crystal	symmetry	case	expt.	functional	remark	result
stannite copper cobalt tin selenide	-	substitutional Hg on the Cu site, 1 in 8	-	PBEsol	doubtful	total spin magnetic moment of the cell 0.000 Bohr magnetons; maximum local spin moment 1.785 Bohr magnetons
Rh2CuAl	Fm-3m	(110) surface, 8.3 Å film	-	rev-vdW-DF2	-	calculated energy band gap 0.00 eV
Cu2Ba2SSe2	C2/m	substitutional Ni on the Cu site, 1 in 8	-	PBEsol	-	total spin magnetic moment of the cell 1 Bohr magnetons; maximum local spin moment 0.616 Bohr magnetons
SnCu2Tl2Se4	Fmm2	(110) surface plane, 12.0 Å film	-	r2SCAN	-	γ_surf 0.16 J m⁻²
CoRuSc6	I4/mmm	neutral Co vacancy, 32-atom cell	-	vdW-DF2	doubtful	total spin magnetic moment of the cell 0.551 Bohr magnetons
PdTl2Cl6	Fm-3m	(111) surface, 11.2 Å film	-	LDA	doubtful: it includes the strain energy of another functional's geometry	γ_surf 0.12 J m⁻²
PbRhSc3Y3Si	P-6	-	-	r2SCAN	-	heat of formation -0.69 eV atom⁻¹
Nb2C (niobium subcarbide)	P-3m1	substitutional Ge on the C site, 1 in 9	-	PBEsol	-	substitution energy E_sub 3.78 eV
Fe2PdNi6	-	(001) film, about 7 Å thick (on the ordered crystal's own axes), with Co for the outermost Ni	-	r2SCAN	-	work function Φ 4.17 eV
SnNiCu2O4	P2/m	substitutional Co on the Cu site (site 2 of 2), 12.5% Co	-	HSE06	-	calculated largest energy gap near the Fermi level 1.072 eV; calculated HOMO-LUMO gap 1.072 eV; total spin magnetic moment of the cell 10 Bohr magnetons; maximum local spin moment 2.009 Bohr magnetons
Mg2ZnS2Se	Cmc21	(110) surface, 12.0 Å film	-	r2SCAN	-	γ_surf 0.50 J m⁻²
Pt2Rh4Sc2B	I4/mmm	(101) surface plane, 18.4 Å film	-	r2SCAN+SOC	doubtful: it includes the strain energy of another functional's geometry	γ_surf 2.21 J m⁻²
Tl3TiOF5	P1	Zr substituting for Ti, 1 in 4	-	r2SCAN	-	substitution energy E_sub -0.90 eV
SrSnO3 (strontium tin oxide)	P21/m	substitutional H on the O site (site 2 of 3), 1 in 18	undoped SrSnO3 (Pnma): band gap = 4.16 eV	HSE06	-	calculated largest energy gap near the Fermi level 1.941 eV; calculated HOMO-LUMO gap 1.328 eV; total spin magnetic moment of the cell 1 Bohr magnetons; maximum local spin moment 0.200 Bohr magnetons
YPt2Al	P63/mmc	-	-	MACE-MPA-0 (machine-learned potential)	-	frequency of the lowest Γ-point optical mode (negative values denote imaginary frequencies) 57.60 cm-1
NaF3	R-3m	(11-20) surface plane, 5.6 Å film	-	HSE12	-	ionization potential (IP) 9.45 eV
Ni4Pt4FeMn2	Immm	-	-	SevenNet-0 (machine-learned potential)	doubtful: it relaxed to a cell whose proportions differ from the given one's by over 8%	average volume per atom 13.3 Å³ per atom
Nb3Mo2Ru	-	(010) film, about 14 Å thick ({110} on the underlying cubic axes), with Ag for the outermost Ru	-	PBEsol	-	mean nearest-neighbor separation 2.703 Å; z_max − z_min of the atomic positions 11.39 Å; d_NN between a substituted site and the rest of the film 2.838 Å
face-centered cubic gold	-	-	-	SOGGA	-	average DOS within approximately ±0.4 eV of the Fermi level 0.289 states/eV per atom
double perovskite TiNiLa2O6	-	(010) surface plane, 11.1 Å film	-	r2SCAN+rVV10	-	maximum local spin moment 1.655 Bohr magnetons
γ-titanium monoaluminide	P4/mmm	substitutional Zr on the Al site, 1 in 16	-	OFR2	-	average DOS within approximately ±0.4 eV of the Fermi level 0.895 states/eV per atom
GaCd2AgTe4	I-42m	-	-	HSE06	-	calculated largest energy gap near the Fermi level 1.342 eV; calculated HOMO-LUMO gap 1.342 eV
ZnRb2Ge	Cmcm	-	-	HSE06	-	calculated minimum direct energy gap 0.872 eV
WZr3N6	Cmc21	-	-	PBEsol	-	heat of formation -1.35 eV atom⁻¹
CuZr2P	Amm2	substitutional Ag on the Cu site, 1 in 7	-	MACE-MPA-0 (machine-learned potential)	-	substitution energy E_sub 1.09 eV
CoRh4Ir5	P4/mmm	(110) surface plane, 7.6 Å film	-	PBEsol	-	average DOS within approximately ±0.2 eV of the Fermi level 1.632 states/eV per atom; spin polarisation of the electronic states near the Fermi level -0.71 %; maximum local spin moment 1.518 Bohr magnetons
Cu3Co7	P3m1	substitutional Li on the Cu site (site 1 of 3), 16.7% Li	-	PBEsol	-	average DOS within approximately ±0.4 eV of the Fermi level 0.838 states/eV per atom; spin polarisation of the electronic states near the Fermi level -45.36 %; total spin magnetic moment of the cell 21.64 Bohr magnetons; maximum local spin moment 1.667 Bohr magnetons
LiNbO3-type MgTiO3	R3c	(11-20) surface, 7.6 Å film	-	HSE06	-	ionization potential (IP) 8.02 eV
Nb2BGe	P63/mmc	neutral Nb vacancy, 32-atom cell, from the pure elements	-	r2SCAN	doubtful	formation enthalpy 4.74 eV
Al3Cu6Eu2Ba	C2/m	-	-	PET-OMat-S (machine-learned potential)	-	Hill-averaged shear modulus G_H 25.87 GPa; Young's modulus (Voigt–Reuss–Hill average) 66.97 GPa; maximum zone-centre vibrational frequency of the computational cell 314.2 cm-1; formation energy referenced to the R-3m phases of BaCu2Al and EuCu2Al 15.61 meV/atom; Poisson's ratio (Voigt–Reuss–Hill average) 0.294; isotropic aggregate V_P 3.863 km s⁻¹
PbGe3STe2Se	Cm	-	-	PBEsol	-	effective mass of electrons 0.22 m₀
GaPdY2	P4/mmm	(110) surface plane, 7.4 Å film	-	WC	doubtful: it includes the strain energy of another functional's geometry	γ_surf 1.21 J m⁻²